| Compound | Symmetry | Functional | rms vibrational amplitude of Fe in the a direction at 298 K [Å] | r.m.s. amplitude of vibration of iron parallel to the b axis at 298 K [Å] | rms displacement of Fe along c at 298 K [Å] | rms vibrational amplitude of Ni in the a direction at 298 K [Å] | r.m.s. amplitude of vibration of nickel parallel to the b axis at 298 K [Å] | rms displacement of Ni along c at 298 K [Å] |
|---|---|---|---|---|---|---|---|---|
| FeNi5 | Cmmm, No. 65 | DFT (r2SCAN) | 0.063 | 0.066 | 0.064 | 0.064 | 0.064 | 0.064 |